GeMo<sub>2</sub>SnTe<sub>6</sub> (space group R3), -0.5% isotropic strain within the (0001) plane by LDA => electronic density of states near the Fermi level (within about 0.2 eV) 1.309 states/eV per atom, maximum local spin moment 0.000 Bohr magnetons
PdAu (space group R-3m), -1.2% uniaxial strain along [1-100] by r²SCAN (remark: doubtful: the average over energy may be far from the value at the Fermi level itself, and can even change the other way) => electronic density of states near the Fermi level (within about 0.2 eV) 0.590 states/eV per atom
WMoC (space group I-4m2), +0.8% uniaxial strain along [110] by PBEsol => electronic density of states near the Fermi level (within about 0.2 eV) 0.411 states/eV per atom, E<sub>strain</sub> 1.080 meV/atom, uniaxial stress (+ tensile, − compressive) 3.584 GPa
Sn (space group Fm-3m) by RPBE+SOC => electronic density of states near the Fermi level (within about 0.2 eV) 0.528 states/eV per atom, avg. Fermi velocity v<sub>F</sub> 14.89 10⁵ m/s
CuO (space group Cmce), +2.4% isotropic strain within the (001) plane by r²SCAN+rVV10 => electronic density of states near the Fermi level (within about 0.2 eV) 0.633 states/eV per atom
MoNbS<sub>3</sub>Se, 2D form by GFN1-xTB (tight binding) => electronic density of states near the Fermi level (within about 0.2 eV) 0.837 states/eV per atom
CsCl-type RuHf, biaxially strained by -3% in the (110) plane, cell otherwise fixed by revPBE => electronic density of states near the Fermi level (within about 0.2 eV) 0.219 states/eV per atom
YHfRu2 (space group P4/mmm), -3.6% biaxial strain in the (001) plane, other dimensions held by PBE => electronic density of states near the Fermi level (within about 0.2 eV) 0.381 states/eV per atom, avg. Fermi velocity v<sub>F</sub> 7.233 10⁵ m/s, E<sub>strain</sub> 61.72 meV/atom, avg. in-plane stress (+ = tension) -15.61 GPa
Pd<sub>2</sub>SrGe<sub>2</sub> (space group I4/mmm) by LDA => electronic density of states near the Fermi level (within about 0.2 eV) 0.555 states/eV per atom
Ti2Mo3Ni (space group P3m1), at 2.5 GPa by revPBE => electronic density of states near the Fermi level (within about 0.2 eV) 1.143 states/eV per atom
SrCuOS (space group Cmcm) by r²SCAN+rVV10 => electronic density of states near the Fermi level (within about 0.2 eV) 0.174 states/eV per atom
RuPbO<sub>3</sub> (space group Pm-3m) by PBEsol => electronic density of states near the Fermi level (within about 0.2 eV) 0.644 states/eV per atom, spin polarization near E<sub>F</sub> -0.86 %, maximum local spin moment 0.645 Bohr magnetons
Ru<sub>3</sub>GaC (space group Pm-3m) by optB86b-vdW => electronic density of states near the Fermi level (within about 0.2 eV) 0.950 states/eV per atom, modulus of rigidity (Hill average) 127.0 GPa, Young's modulus (Voigt–Reuss–Hill average) 328.2 GPa, elastic constant C<sub>11</sub> 519.1 GPa, elastic constant C<sub>12</sub> 135.3 GPa, elastic constant C<sub>44</sub> 95.79 GPa
LuCrGe2 (space group Cmcm) by PBE => electronic density of states near the Fermi level (within about 0.2 eV) 0.736 states/eV per atom, spin polarization near E<sub>F</sub> 11.05 %, maximum local spin moment 1.894 Bohr magnetons
TlRbTe<sub>2</sub> (space group P6<sub>3</sub>/mmc), in the RbBiTe<sub>2</sub> lattice by WC (remark: doubtful) => electronic density of states near the Fermi level (within about 0.2 eV) 0.305 states/eV per atom
Ni<sub>3</sub>Pt<sub>3</sub>Fe<sub>2</sub> (space group Pmm2) by SCAN => electronic density of states near the Fermi level (within about 0.2 eV) 0.538 states/eV per atom, spin polarization near E<sub>F</sub> -46.82 %, maximum local spin moment 3.374 Bohr magnetons
Ti<sub>3</sub>Hf<sub>2</sub>N<sub>5</sub> (space group R-3m), -1% isotropic strain within the (0001) plane by PBE => electronic density of states near the Fermi level (within about 0.2 eV) 0.402 states/eV per atom, E<sub>strain</sub> 3.291 meV/atom, avg. in-plane stress (+ = tension) -4.979 GPa
NbTaAsP (space group Imm2), -2.4% isotropic strain within the (010) plane by PBEsol => electronic density of states near the Fermi level (within about 0.2 eV) 0.159 states/eV per atom, avg. Fermi velocity v<sub>F</sub> 3.682 10⁵ m/s, E<sub>strain</sub> 17.07 meV/atom, avg. in-plane stress (+ = tension) -7.063 GPa
Na3Cd (space group Fm-3m) by PBEsol => electronic density of states near the Fermi level (within about 0.2 eV) 0.441 states/eV per atom, avg. Fermi velocity v<sub>F</sub> 8.324 10⁵ m/s
A15 Cr<sub>3</sub>Ge, +1% isotropic strain within the (001) plane by PBEsol => electronic density of states near the Fermi level (within about 0.2 eV) 0.801 states/eV per atom
InBNP (space group P3m1) by LDA => electronic density of states near the Fermi level (within about 0.2 eV) 0.349 states/eV per atom
Pt2Mo-type Ni<sub>2</sub>V (space group Immm), uniaxial strain ∥ [010]: -1% by MS2 => electronic density of states near the Fermi level (within about 0.2 eV) 0.823 states/eV per atom, avg. Fermi velocity v<sub>F</sub> 3.547 10⁵ m/s
L12 Pb<sub>3</sub>La (space group Pm-3m) by r²SCAN (remark: doubtful) => electronic density of states near the Fermi level (within about 0.2 eV) 0.581 states/eV per atom, avg. Fermi velocity v<sub>F</sub> 5.752 10⁵ m/s
WTiN<sub>2</sub> (space group P-6m2), under 2 GPa pressure by r²SCAN => electronic density of states near the Fermi level (within about 0.2 eV) 0.422 states/eV per atom, avg. Fermi velocity v<sub>F</sub> 2.484 10⁵ m/s